Computed values

a Si vacancy with added H near the interface of HfO2/SiO2 on Si0.75Ge0.25(001) strained to Si (3.1 Å into the Si0.75Ge0.25 from interface 1, its upper (001) face against SiO2) was studied in HISS (remark: one site in one model; shallow levels aren't counted; a charge that is stable in HSE06 wasn't tried in r2SCAN), where its stable charge with the Fermi level at the VBM of Si0.75Ge0.25 equals -3 e and its stable charge with the Fermi level at the CBM of Si0.75Ge0.25 equals -4 e. Within HISS, a near-interface Si vacancy in a pseudomorphic Si0.75Ge0.25/Si(001) heterostructure (4.8 Å into Si from interface 1, 4-fold Si-coordinated site) (remark: one site in one model; shallow levels aren't counted) is found to have a stable charge with the Fermi level at the VBM of Si0.75Ge0.25 of 1 e and a stable charge with the Fermi level at the CBM of Si0.75Ge0.25 of -2 e. a Ge vacancy near the SiO2/Si0.75Ge0.25(001) interface (Si0.75Ge0.25 strained to Si) (2.1 Å from interface 1 on the Si0.75Ge0.25 side, at a site with 1 Ge and 3 Si nearest neighbours) was studied in HISS (remark: one site in one model; shallow levels aren't counted; the defect moves or rebonds away from this site; includes a wider rearrangement of the stack; a lower state of another sort isn't counted), where its stable charge with the Fermi level at the VBM of Si0.75Ge0.25 equals 0.00 e and its stable charge with the Fermi level at the CBM of Si0.75Ge0.25 equals -2 e.